First-principles data

r²SCAN+D4 gives the (010) surface plane of ordered ZnSe0.5Te0.5 (Cm, No. 8) (4.1 Å thick) (remark: doubtful: it includes the strain energy of another functional's geometry) a specific surface energy of 0.36 J m⁻². SOGGA gives the (001) surface plane of Ir2RhAl8 (Immm, No. 71) (17.1 Å thick) (remark: doubtful: it includes the strain energy of another functional's geometry) a specific surface energy of 2.01 J m⁻². vdW-DF3-opt1 gives the (10-10) surface plane of LaPdAg2In4 (R-3m, No. 166) (6.7 Å thick) (remark: doubtful: it includes the strain energy of another functional's geometry) a specific surface energy of 0.97 J m⁻². SevenNet-0 (machine-learned potential) gives the (11-20) surface plane of ZrAgAl (P-6m2, No. 187) (4.5 Å thick) a specific surface energy of 1.37 J m⁻². r2SCAN meta-GGA predicts that the (10-10) surface of La3CoGa3Ge2 (P-62m) (6.2 Å film) has a specific surface energy of 0.94 J m⁻². PBEsol+D3 gives the (010) surface plane of Cd2Zn3Se2Te3 (Cm, No. 8) (6.4 Å thick) (remark: doubtful: it includes the strain energy of another functional's geometry) a specific surface energy of 0.57 J m⁻². PBEsol+D3(BJ) gives the (010) surface plane of SrZn2Sn2 (P21/m, No. 11) (9.0 Å thick) (remark: doubtful: it includes the strain energy of another functional's geometry) a specific surface energy of 1.02 J m⁻². SevenNet-0+D3(BJ) (machine-learned potential) gives the (10-11) surface plane of Mg2PbF6 (P-31m, No. 162) (10.3 Å thick) a specific surface energy of 0.57 J m⁻². DFT-LDA gives the (010) surface plane of Li3Tl2Br5 (C2/m, No. 12) (4.2 Å thick) (remark: doubtful: it includes the strain energy of another functional's geometry) a specific surface energy of 0.29 J m⁻². r2SCAN meta-GGA gives the (11-20) surface plane of Hf2C (R-3m, No. 166) (8.2 Å thick) a specific surface energy of 2.92 J m⁻². r2SCAN meta-GGA predicts that the (100) surface plane of Sc2Pd2Sn (P4/mbm, No. 127) (7.5 Å thick) has a specific surface energy of 1.43 J m⁻². HSE06 hybrid DFT gives the (100) surface plane of RhIr2Te6 (C2/m, No. 12) (10.0 Å thick) (remark: doubtful: it includes the strain energy of another functional's geometry) a specific surface energy of 0.64 J m⁻².